{"formula": "O_i in a-InGaZnO4", "case": "at a site where it rests at charge 0 as a peroxide ion, with O bonded to Zn at 2.05 Å, Ga at 2.07 Å, and O bonded to Ga at 1.95 Å, Zn at 2.10 Å, In at 2.28 Å", "xc": "DD-PBE0", "remark": "a learned potential made the glass; not checked against measurements, and a related check on crystals missed; a single hole may be bound too weakly; one site in one model", "effective two-electron correlation energy (U_eff) [eV]": -0.07}